Simulation summary

| Formula | Symmetry | Theory | Density of states at the Fermi energy [per eV per atom] |
|---|---|---|---|
| CdNi4Th | F-43m | r²SCAN | 0.40 |